Calculated properties

At the r²SCAN level, Ba<sub>3</sub>Sn<sub>2</sub>N<sub>2</sub> (space group P2<sub>1</sub>/m) shows a density of 5.50 g/cm³, an energy above competing phases of 77 meV/atom, a cohesive energy of 3.85 eV/atom and a states at Fermi level of 0.18 per eV per atom.

At the r²SCAN+rVV10 level, Hf<sub>2</sub>S(10-10) surface (space group P6<sub>3</sub>/mmc) shows a surface energy of 2.08 J/m².